DFT results

A Zn atom (bonded to 4 O; 3.50 Å from the defect) at interstitial H (charge -1; as a hydroxyl; nearest metals Ga at 2.3 Å, Ga at 2.3 Å, Zn at 3.0 Å, Ga at 3.0 Å and Ga at 3.1 Å) in Ga-Zn-O in the amorphous phase (Ga:Zn at. ratio 5:1) was studied in r2SCAN (remark: not checked against measurements; a learned potential made the glass; the structure isn't a minimum in HSE06; metals trap two of the electrons; without the cell's charged background, about 0.2 eV higher per unit of positive charge; with the core hole its sign may differ), where its ΔE$_{B}$(Zn 1s, initial state) with respect to the pristine-film Zn average equals 0.46 eV and its ΔE$_{B}$(Zn 1s, initial state) with respect to the same site in the defect-free cell equals 0.03 eV.
the gas-phase ligand-exchange reaction WHBr$_{4}$ + SiH$_{4}$ → WH$_{2}$Br$_{3}$ + SiH$_{3}$Br was studied in transition-state theory with Eckart tunneling on PBE0-D3(BJ)//ωB97X-D3(BJ) (ωB97X-V for some structures) (remark: not checked against measurements; strong spin-orbit coupling is left out), where its decadic logarithm of the reaction rate constant in cm³ per molecule per second at 100 °C in the high-pressure limit equals -19.5, its decadic logarithm of the reaction rate constant in cm³ per molecule per second at 200 °C in the high-pressure limit equals -18.2, its decadic logarithm of the reaction rate constant in cm³ per molecule per second at 300 °C in the high-pressure limit equals -17.3 and its decadic logarithm of the reaction rate constant in cm³ per molecule per second at 400 °C in the high-pressure limit equals -16.7.